Simulation summary

r2SCAN+U run on CuO6Pt2Y in Cmmm (remark: the magnetic order is undecided) finished: largest atomic magnetic moment = 0.55 Bohr magnetons, μ_0M_s = 0.00 T, modulus of the electron spin polarization P(EF) = 0.00 %, min(E_non-FM) − EFM = -3 meV per magnetic atom
r2SCAN+rVV10 run on HKMnTe in P3m1 finished: largest atomic magnetic moment = 3.43 Bohr magnetons, μ_0M_s = 0.00 T, min(E_non-FM) − EFM = -70 meV per magnetic atom
DFT-r2SCAN run on Cr3Ge2V3 in Ia-3d finished: largest atomic magnetic moment = 1.07 Bohr magnetons, μ_0M_s = 0.08 T, modulus of the electron spin polarization P(EF) = 3 %
DFT-r2SCAN run on Ni2Pd3 in C2/m finished: largest atomic magnetic moment = 1.05 Bohr magnetons, μ_0M_s = 0.48 T, modulus of the electron spin polarization P(EF) = 72 %, min(E_non-FM) − EFM = 47 meV per magnetic atom
DFT-r2SCAN run on Mg3N2O2V in R-3m (remark: the magnetic order is undecided) finished: largest atomic magnetic moment = 0.86 Bohr magnetons, μ_0M_s = 0.16 T, modulus of the electron spin polarization P(EF) = 100 %, min(E_non-FM) − EFM = 0.0 meV per magnetic atom
DFT-r2SCAN run on Al3Ga2O8 in C2/m finished: largest atomic magnetic moment = 0.17 Bohr magnetons, μ_0M_s = 0.09 T, modulus of the electron spin polarization P(EF) = 100 %, min(E_non-FM) − EFM = 6 meV per magnetic atom
DFT-r2SCAN run on Ca2O4Rh in Cmce (remark: the magnetic order is undecided) finished: largest atomic magnetic moment = 0.52 Bohr magnetons, μ_0M_s = 0.13 T, modulus of the electron spin polarization P(EF) = 100 %, min(E_non-FM) − EFM = 1 meV per magnetic atom
r2SCAN+U run on Co2MgO8V2 in C2/m finished: largest atomic magnetic moment = 2.59 Bohr magnetons, μ_0M_s = 0.00 T, min(E_non-FM) − EFM = -1 meV per magnetic atom
r2SCAN+U run on O6Pb2TiV in P4mm finished: largest atomic magnetic moment = 0.71 Bohr magnetons, μ_0M_s = 0.00 T, min(E_non-FM) − EFM = -6 meV per magnetic atom
DFT-r2SCAN run on orthorhombic perovskite CeMnO3 finished: largest atomic magnetic moment = 3.48 Bohr magnetons, μ_0M_s = 0.96 T, modulus of the electron spin polarization P(EF) = 100 %, min(E_non-FM) − EFM = 4 meV per magnetic atom
DFT-r2SCAN run on LiSrFeAs2 in Cccm finished: largest atomic magnetic moment = 3.06 Bohr magnetons, μ_0M_s = 0.00 T, modulus of the electron spin polarization P(EF) = 0.00 %, min(E_non-FM) − EFM = -206.9 meV per magnetic atom
DFT-r2SCAN run on Ag6Ge2NiO6 in P-31m (remark: the magnetic order is undecided) finished: largest atomic magnetic moment = 1.63 Bohr magnetons, μ_0M_s = 0.12 T, modulus of the electron spin polarization P(EF) = 2 %, min(E_non-FM) − EFM = 0.0 meV per magnetic atom